Simulation summary

Ge substituting for Fe in L12 Fe3Pt (space group Pm-3m) (1 in 24) was studied in vdW-DF2 (remark: doubtful: it includes the strain energy of another functional's geometry), where its energy of substitution equals 0.44 eV.

The point defect N_O (4-fold site) in CaSc2MoO6 (space group R3, #146) (1 in 24) was studied in r2SCAN+rVV10 (remark: doubtful: it includes the strain energy of another functional's geometry), where its energy of substitution equals 2.66 eV.

Within PET-MAD-S 1.6 (machine-learned potential), the point defect N_C (next to 4 Si) in SnSi5C6 (space group C222, #21) (1 in 12) is found to have an energy of substitution of -1.03 eV.

Hg substituting for Au in Pd3AuBi6Sb2 (space group R-3) (1 in 4) was studied in DFT-r2SCAN, where its energy of substitution equals 0.68 eV.

Within PET-OMat-S (machine-learned potential), the point defect Mo_Co in full-Heusler Co2MnGa (1 in 16) is found to have an energy of substitution of 1.14 eV.

The point defect Ta_Ag (5-fold site) in Ag6SiSO8 (space group I41/amd, #141) (1 in 12) was studied in AM05 (remark: doubtful: it includes the strain energy of another functional's geometry), where its energy of substitution equals -2.29 eV.

Zn substituting for Pd (site 2 of 3) in Zr3Pd4 (space group R-3) (1 in 16) was studied in DFT-HSE06, where its energy of substitution equals 1.04 eV.

Within PET-OMAD-S (machine-learned potential), the point defect Zr_Nb in NbMo7 (space group R-3m, #166) (1 in 4) is found to have an energy of substitution of 0.27 eV.

The point defect Ge_As (next to 2 Al and 2 In) in In4AlPAs4 (space group I-4m2, #119) (1 in 12) was studied in DFT-r2SCAN, where its energy of substitution equals 1.76 eV.

Within DFT-r2SCAN, the point defect B_Ge in stannite copper cadmium germanium selenide (1 in 8) is found to have an energy of substitution of 0.80 eV.

Within MACE-MPA-0 (machine-learned potential), the point defect Cd_Zr in tetragonal zirconium oxide (1 in 16) is found to have an energy of substitution of 8.90 eV.

Si substituting for Ge in Mo4GaGeC2 (space group P-6m2) (1 in 4) was studied in DFT-r2SCAN, where its energy of substitution equals -0.21 eV.